First-principles data

Formula  Symmetry  Method  Result
Y6PdP2Se3  C2/m  r²SCAN  shortest Y–P bond length 2.78 Å; shortest Y–Pd bond length 2.81 Å; shortest Y–Se bond length 2.87 Å
tetragonal IrBaB  #129  r2SCAN+rVV10  shortest Ir–B bond length 2.13 Å; shortest Ba–Ir bond length 3.38 Å
monoclinic MoTlLiCl6  #5  r2SCAN+U+rVV10  shortest Mo–Cl bond length 2.36 Å; shortest Li–Cl bond length 2.48 Å; shortest Tl–Cl bond length 3.08 Å
tetragonal CaSr2  #139  r²SCAN  shortest Sr–Ca bond length 4.10 Å
cubic Co4Cu3YO12  #204  r2SCAN+U  shortest Cu–O bond length 1.85 Å; shortest Co–O bond length 1.89 Å; shortest Y–O bond length 2.48 Å
tetragonal Sn4AuNi3La2  #115  r²SCAN  shortest Ni–Sn bond length 2.51 Å; shortest Au–Sn bond length 2.69 Å; shortest La–Sn bond length 3.38 Å
tetragonal MgAg2Br4  #121  r2SCAN+rVV10  shortest Mg–Br bond length 2.51 Å; shortest Ag–Br bond length 2.68 Å
monoclinic NiCo2Zr8  #12  r²SCAN  shortest Zr–Co bond length 2.37 Å; shortest Zr–Ni bond length 2.68 Å
C4H12N2O10Se2V2  P21/c  r2SCAN+rVV10  shortest N–H bond length 1.04 Å; shortest H–C bond length 1.09 Å; shortest V–O bond length 1.62 Å; shortest O–Se bond length 1.69 Å; shortest H–O bond length 1.73 Å
tetragonal Nb2AcLaO8  #82  r²SCAN  shortest Nb–O bond length 1.86 Å; shortest La–O bond length 2.53 Å; shortest Ac–O bond length 2.58 Å
Pa2Co4GaP3  P-4m2  r²SCAN  shortest Co–P bond length 2.19 Å; shortest Co–Ga bond length 2.32 Å; shortest Pa–P bond length 2.96 Å
tetragonal Zn4Ir2Y  #136  r²SCAN  shortest Ir–Zn bond length 2.55 Å; shortest Y–Ir bond length 3.04 Å